When the (100) surface of HfZr3BN3 (Pm-3m) is calculated with PET-MAD, on structures that it relaxed and DFT didn't (remark: on the HfZrN2 side of (100), O next to Hf, H to N), the co-adsorption energy of neighbouring H2O fragments from a machine-learning interatomic potential at its own optimised geometries is -1.05 eV.

When ordered Mg0.8Zn0.2O (I4/m) (ion: H, by: interstitial, directions: 1) is calculated with r²SCAN (on a learned potential's structures, which DFT didn't relax again where its forces were small, with any size correction from that potential's own relaxations), the Em (H_i, lowest-barrier path) is 0.421 eV.

When cubic Mn7CdO12 is calculated with DFT (r2SCAN), the cell volume per atom is 9.9 Å^3/atom.

We ran r²SCAN+rVV10, without spin-orbit coupling, averaged at 300 K, over all directions on Sn2P2Se6 (P21/c) and found that its average effective mass of holes is 0.81 mₑ.

We ran hybrid DFT (HSE06) on spinel Zn2SnO4 (Fd-3m) and found that its theoretical band gap is 2.32 eV.

We ran DFT (r2SCAN) on BaAs2O6(021) surface (C2/c) and found that its E_ads (H2O, metal/metalloid ion site) is -0.89 eV, its E_ads (NH3, metal/metalloid ion site) is -0.76 eV and its adsorption energy difference (H2O minus NH3) at a metal or metalloid cation site is -0.12 eV.

We ran DFT (r2SCAN) on MoCaN2 (P63/mmc) (spin-unpolarized) and found that its volumetric mass density is 6.07 g/cm³ and its E_coh per atom is 5.41 eV per atom.

We ran RPBE on Pd13B2(10-1) surface (P-1) and found that its surface energy γ is 1.25 J/m².

We ran vdW-DF3-opt2 on CdI2-type HfSe2 and found that its total magnetic moment per atom is 0.00 μB/atom.

We ran DFT (r2SCAN) on Vac_Pb (q = 0) in ordered PbHf0.5Ti0.5O3 (I4mm) (Pb-rich) and found that its ΔEf is 4.47 eV.

When AlCo4Mn3(105) surface (I4/mmm) is calculated with DFT (r2SCAN), the surface energy γ is 2.53 J/m².

We ran DFT (r2SCAN) on Ag8Au(BC4N4)7(CN)4 (Cm) and found that its compression modulus is 11 GPa.